Simulation summary

| compound | system | method | remark | lower-limit uptake-rate ratio of hydrogen-passivated silicon to SiO2 at 250 °C (log10 scale) | upper bound on log₁₀[r_uptake(H-terminated Si)/r_uptake(SiO2)] at T = 250 °C |
|---|---|---|---|---|---|
| Si(100)-(2×1), with one H on each dimer atom versus amorphous SiO2 with 4.1 OH per nm² | initial uptake of Si2Cl6 after the inhibitor (dimethylamino)trimethylsilane (100 Pa; a layer with a one-molecule gap in each cell wherever it stays), precursor at 10 Pa | transition-state theory on ωB97M-V//r²SCAN+rVV10 (no better than guessing on published processes) | r2SCAN+rVV10 missed its lab check on sticking probabilities; first steps on ideal surfaces, not a film's selectivity; one patch of a glass that a learned potential made; the limits are for a further step that takes 1 s or no time; the slab has a lower form; this approach missed its lab check on selectivity | -6.9 | -3.6 |